| Compound | Space group | Theory | Result |
|---|---|---|---|
| MgNSc2 | #194 | r2SCAN | Wulff shape elongation 1; flatness of the equilibrium crystal shape 1.043; percentage area of the main crystallographic form in the equilibrium habit 34 %; weighted surface energy γ̄ (Wulff shape) 1.22 J m⁻²; formation energy of a 5 nm nanoparticle -0.894 eV atom⁻¹; equilibrium morphology sphericity 0.93 |
| AcO3Ti | #221 | r2SCAN | Wulff shape elongation 1; flatness of the equilibrium crystal shape 1; weighted surface energy γ̄ (Wulff shape) 1.231 J m⁻²; formation energy of a 5 nm nanoparticle -3.380 eV atom⁻¹ |
| Sc4SbTe4 | C2/m | r2SCAN+rVV10 | Wulff shape elongation 1.06; flatness of the equilibrium crystal shape 1.204; percentage area of the main crystallographic form in the equilibrium habit 49 %; weighted surface energy γ̄ (Wulff shape) 0.55 J m⁻²; formation energy of a 5 nm nanoparticle -1.244 eV atom⁻¹; equilibrium morphology sphericity 0.85 |
| CeCoGe | #129 | r2SCAN | Wulff shape elongation 1; flatness of the equilibrium crystal shape 2.046; percentage area of the main crystallographic form in the equilibrium habit 51 %; weighted surface energy γ̄ (Wulff shape) 0.85 J m⁻²; formation energy of a 5 nm nanoparticle -0.430 eV atom⁻¹ |